SiCl/Rh(111), simulation cell of 1.01 nm² in the surface plane
functional: optB88-vdW//rev-vdW-DF2
adsorbate formation energy, averaged over all adsorbates at 1.0/nm², with respect to SiH₄(g), HCl(g) and H₂(g): -2.80 eV
adsorbate formation energy, averaged over all adsorbates at 3.0/nm², with respect to SiH₄(g), HCl(g) and H₂(g): -2.83 eV
adsorbate formation energy, averaged over all adsorbates at 4.0/nm², with respect to SiH₄(g), HCl(g) and H₂(g): -2.82 eV
adsorbate formation energy, averaged over all adsorbates at 5.0/nm², with respect to SiH₄(g), HCl(g) and H₂(g): -2.82 eV
adsorbate formation energy, averaged over all adsorbates at 6.0/nm², with respect to SiH₄(g), HCl(g) and H₂(g): -2.83 eV
adsorbate formation energy, averaged over all adsorbates at 7.0/nm², with respect to SiH₄(g), HCl(g) and H₂(g): -2.82 eV

adlayer of CHC on the Si-terminated (111) surface of NiSi₂, simulation cell of 1.15 nm² in the surface plane
functional: rev-vdW-DF2
remark: not checked against measurements; the surface itself rearranges; at best metastable in rev-vdW-DF2; may be far too high, as forms that rebuild the surface were set aside
average formation energy per adsorbate at a coverage of 13.9 nm⁻², relative to gas-phase CH₄ and H₂: 3.97 eV

atomic N adlayer on Si-terminated hexagonal MoSi₂(101̄1), simulation cell of 1.07 nm² in the surface plane
functional: rev-vdW-DF2
remark: not checked against measurements; the surface itself rearranges; lies above a mixture of thinner and denser layers in rev-vdW-DF2
mean energy of formation per adsorbate from N₂(g) at 5.6 per nm²: -0.67 eV
mean energy of formation per adsorbate from N₂(g) at 7.5 per nm²: -0.76 eV
mean energy of formation per adsorbate from N₂(g) at 9.4 per nm²: -0.90 eV
mean energy of formation per adsorbate from N₂(g) at 11.2 per nm²: -0.93 eV
mean energy of formation per adsorbate from N₂(g) at 13.1 per nm²: -0.98 eV

adsorbed NH₂ on the Al/Co-terminated (110) surface of CoAl, simulation cell of 0.91 nm² in the surface plane
functional: optB88-vdW//rev-vdW-DF2
remark: not checked against measurements; the surface itself rearranges; at best metastable in rev-vdW-DF2
average formation energy per adsorbate at a coverage of 14.3 nm⁻², relative to gas-phase NH₃ and H₂: -0.05 eV
average formation energy per adsorbate at a coverage of 15.4 nm⁻², relative to gas-phase NH₃ and H₂: 0.18 eV

NH adlayer on the Si-terminated C49-TiSi₂(021) surface (a < c < b), simulation cell of 1.36 nm² in the surface plane
functional: r2SCAN+rVV10//rev-vdW-DF2
remark: not checked against measurements; the surface itself rearranges
average formation energy per adsorbate at a coverage of 14.7 nm⁻², relative to gas-phase NH₃ and H₂: -0.54 eV
average formation energy per adsorbate at a coverage of 15.5 nm⁻², relative to gas-phase NH₃ and H₂: -0.49 eV

CH₃O/Mo(321), simulation cell of 1.11 nm² in the surface plane
functional: optB88-vdW//rev-vdW-DF2
remark: a forced packing, past saturation
adsorbate formation energy, averaged over all adsorbates at 12.6/nm², with respect to CH₄(g), H₂O(g) and H₂(g): 0.16 eV

an adlayer of NH on N/Ti-terminated TiN(100), 1.07 nm² cell
functional: r2SCAN+rVV10//rev-vdW-DF2
remark: not checked against measurements; lies above a mixture of thinner and denser layers in rev-vdW-DF2
average formation energy per adsorbate at a coverage of 5.6 nm⁻², relative to gas-phase NH₃ and H₂: 0.77 eV

N-covered NbSi₂(101̄2) surface with Si termination (atomic N adlayer), simulation cell of 1.53 nm² in the surface plane
functional: rev-vdW-DF2
remark: not checked against measurements; the surface itself rearranges
mean energy of formation per adsorbate from N₂(g) at 2.0 per nm²: -1.20 eV
mean energy of formation per adsorbate from N₂(g) at 3.9 per nm²: -1.11 eV
mean energy of formation per adsorbate from N₂(g) at 5.9 per nm²: -1.03 eV
mean energy of formation per adsorbate from N₂(g) at 11.7 per nm²: -0.83 eV